{"formula": "Mg3Pt3Au2B", "sg": "C2/m, no. 12", "xc": "r2SCAN", "theoretical band gap [eV]": 0.00}
{"formula": "AgNiO2", "sg": "Pmmn", "case": "(101) surface", "xc": "r2SCAN", "work function [eV]": 4.97}
{"formula": "CoBO3", "sg": "R-3c", "case": "(10-14) surface, no spin", "xc": "r2SCAN", "valence band maximum below the vacuum level [eV]": 6.97}
{"formula": "chalcopyrite LiGaTe2", "sg": "I-42d", "case": "(211) surface", "xc": "r2SCAN", "surface formation energy [J/m²]": 0.42}
{"formula": "Ba3SrSn2RuO10", "sg": "P4/nmm, no. 129", "xc": "r2SCAN", "remark": "the magnetic order is undecided", "maximum local magnetic moment [μB]": 1.14, "magnetisation μ0M [T]": 0.10, "magnitude of the spin polarisation of the Fermi-level density of states [%]": 91, "energy gain of the FM state over the most stable alternative spin configuration [meV per magnetic atom]": 0.0}
{"formula": "Nb3Ag(321)", "sg": "Pm-3n, no. 223", "xc": "r2SCAN", "surface formation energy [J/m²]": 2.22}
{"formula": "WIr3", "sg": "Pmmn, no. 59", "xc": "r2SCAN", "enthalpy of formation [eV/atom]": -0.34}
{"formula": "RaSn2Se5", "sg": "Pbam, no. 55", "xc": "r2SCAN+rVV10", "calculated density [g/cc]": 5.90, "decomposition energy ΔEd (compound minus competing phases) [meV atom⁻¹]": 85, "cohesive energy (E_coh) [eV/atom]": 3.61}
{"formula": "MnFe3Co4", "sg": "R-3m", "xc": "r2SCAN", "volume [Å3/atom]": 11.7}
{"formula": "CsTa3W4SnSb2", "sg": "C2/m, no. 12", "xc": "r2SCAN+rVV10", "calculated density [g/cc]": 11.83, "decomposition energy ΔEd (compound minus competing phases) [meV atom⁻¹]": 87, "cohesive energy (E_coh) [eV/atom]": 6.36, "DOS(EF) [per eV per atom]": 0.28}
{"formula": "ScRh3Ga2", "sg": "P-3m1", "case": "neutral Ga vacancy", "xc": "r2SCAN", "total magnetic moment difference (cell with one vacancy minus perfect cell) [μB]": 0.00}
{"formula": "Y6GeV5O24", "sg": "P-1, no. 2", "xc": "r2SCAN+U", "rigidity modulus [GPa]": 50, "Young's modulus [GPa]": 133}
{"formula": "Ag2HgSiSeS3", "sg": "Cm", "xc": "HSE06", "enthalpy of formation [eV/atom]": -0.41}
{"formula": "Ir5Si4", "sg": "P4/m", "xc": "r2SCAN", "magnetic moment [μ_B/atom]": 0.00}
{"formula": "Al2O3 (aluminium oxide)", "sg": "P2_1/c, no. 14", "case": "(10-2) surface plane", "xc": "r2SCAN", "valence band maximum below the vacuum level [eV]": 6.81}
{"formula": "copper(II) molybdate-III(111)", "sg": "P-1, no. 2", "xc": "r2SCAN+U+rVV10", "surface formation energy [J/m²]": 0.63}